First-principles data

MACE-MPA-0 (machine-learned potential) gives rhombohedral Al5NiCo2 (R-3m, No. 166) an incompressibility of 125 GPa. OFR2 gives trigonal ordered In0.5Ga0.5S0.5Te0.5 (P-3m1, No. 164) (remark: doubtful: the gap is so narrow that the bands may be crossed or inverted) a calculated minimum direct energy gap of 0.033 eV.